Calculated properties

Task: estimate the HSE06 on r2SCAN+rVV10 geometries result for P21/c ZrO$_{2}$ with 6.25% of the cations replaced by Ba, charge-balanced by O vacancies at 3.12% site concentration (epitaxially strained to the (001) plane of the polar phase at 0% biaxial strain, in its own lowest-energy orientation, single Zr$_{30}$Ba$_{2}$O$_{62}$ SQS) (remark: not checked against measurements).
Answer: computed energy gap (counting any defect levels) 5.32 eV

Task: estimate the HISS result for oxygen vacancy in amorphous In–Ga–Zn–O (In:Ga:Zn = 4:1:1) (model 2 (174 atoms/cell)) (remark: a learned potential made the glass; not checked against measurements; corrected for the glass's own relaxation).
Answer: effective long-range hopping barrier with the deepest site as energy zero, charge +2 1.65 eV

Q: What does r2SCAN ΔSCF on HSE06 geometries give for an O atom (bonded to 3 Al at 1.79 to 1.90 Å; 3.4 Å from the defect's centre; 3.8 Å into the amorphous Al2O3 from the interface) at an O vacancy (charge +2; 4.4 Å into the amorphous Al2O3 from the interface) in a stack of amorphous Al2O3 on amorphous SiO2 (remark: atoms' shifts narrowly missed their lab check; one small model of the interface; includes a wider rearrangement of the stack)?
A: The ΔBE (O 1s, same atom, with defect minus without) is 1.10 eV.

Q: What does HSE give for the C$_\text{O}$ defect in rutile SnO$_{2}$ (P4$_{2}$/mnm, No. 136) (energetically preferred configuration in each charge state) (remark: not checked against measurements)?
A: The ΔV$_{rel}$ (q = -1, E$_{F}$ = E$_{V}$) is 8.1 Å3 and the relaxation volume ΔV$_{rel}$ of the -1 charge state, Fermi energy at the conduction band edge is -0.7 Å3.